Computed values

crystal, space group, functional, remark, magnetic moment [μB/atom]
rubidium thallium nickel sulfide (RbTlNi3S4), "Fmm2, #42", r2SCAN+rVV10, -, 0.00
half-Heusler LuPdBi, -, r2SCAN, -, 0.00
lithium nickel iron oxide (Li5Ni2Fe2O10), "C2, #5", r2SCAN+U, -, 0.37
cobalt vanadium oxide (Co17VO24), "P-3m1, #164", r2SCAN+U, the magnetic order is undecided, 0.10
low-temperature monoclinic BaBiO3, P21/c, r2SCAN, -, 0.00
VTeS, P21/m, r2SCAN, the magnetic order is undecided, 0.00
cesium potassium scandium bromide (Cs2KScBr6), "Fm-3m, #225", r2SCAN+rVV10, -, 0.00
zinc platinum oxide (ZnPt3O6), "Cmmm, #65", r2SCAN+rVV10, -, 0.00
iron fluoride (FeF4), "R-3, #148", r2SCAN+U, the magnetic order is undecided, 0.27
La2Pd2O5, P42/m, r2SCANh, -, 0.00
copper sulfide (CuS8), "P21212, #18", PBE, -, 0.00
CaCo3O5, Cmcm, r2SCAN, -, 0.00